Simulation summary

TaRhNiCu (I-4m2) was studied in r2SCAN, where its room-temperature resistivity equals 11.9 μΩ cm.

Hf2PdCu3 (#99) was studied in MS-B86bl (remark: doubtful: it includes the strain energy of another functional's geometry), where its formation energy equals -0.37 eV atom⁻¹.